DFT results

formula	space group	case	theory	computed direct gap E$_g$,dir [eV]
Mo3WTe8	Imm2	-0.75% biaxial strain in the (010) plane	r2SCANh	1.502